{"formula": "bare monoclinic HfO2(-111)", "case": "recoil ejection of Hf from the surface, kick 25° from the outward normal at a random open azimuth to the Hf atom, which has 6 Hf-O bonds to the surface and lies 0.91 Å below the highest atom, 1.31 nm² cell at 0 K, one trajectory after a recoil of 28.91 eV, the departing fragment being the kicked atoms with any ligands that hung on them, less any that have broken away", "xc": "r²SCAN molecular dynamics", "remark": "may be off, as the trajectory didn't conserve energy well", "spin moment integrated in the departing fragment's atomic spheres at 94.41 fs [μ_B]": 0.00, "spin moment integrated in the departing fragment's atomic spheres at 120 fs [μ_B]": 0.00, "spin moment integrated in the departing fragment's atomic spheres at 152.74 fs [μ_B]": 0.00, "spin moment integrated in the departing fragment's atomic spheres at 186.73 fs [μ_B]": 0.00, "spin moment integrated in the departing fragment's atomic spheres at 218.57 fs [μ_B]": 0.00, "spin moment integrated in the departing fragment's atomic spheres at 260.73 fs [μ_B]": 0.00}